Ag2 Au5 Pt1 in Pbam / r2SCAN meta-GGA / mean Bader atomic volume of platinum: 18.0 Å3 / mean Bader atomic volume of silver: 14.8 Å3 / mean Bader atomic volume of gold: 17.8 Å3
Nb1 P2 S6 in P1 / r2SCAN+rVV10 / mean Bader atomic volume of niobium: 13.4 Å3 / mean Bader atomic volume of phosphorus: 11.1 Å3 / mean Bader atomic volume of sulfur: 27.4 Å3